Simulation summary

We ran DFT-HSE06 on an As dangling bond (back-bonded to two Ga and one In) with added H near the Al2O3/In0.5Ga0.5As(110) interface (1.0 Å into the In0.5Ga0.5As from interface 2, the lower (110) face of In0.5Ga0.5As against Al2O3) (remark: one site in one model; shallow levels aren't counted; a lower structure may be missing) and found that its stable charge state across the In0.5Ga0.5As band gap is 0.00 e.